compound & symmetry & functional & heat of formation [eV per atom] \\
\hline
strontium niobium tungsten telluride (SrNbWTe₅) & Pm & DFT (r2SCAN) & -0.7 \\